According to PBEsol, the (10-10) face of LaNiAl4Ge2 (#166) (5.9 Å film) has a surface energy of 1.5 J/m². At the r²SCAN+rVV10 level, Ag substituting for Te in α-TeO2 (P41212) (1 in 16) shows a substitution energy of 4.5 eV.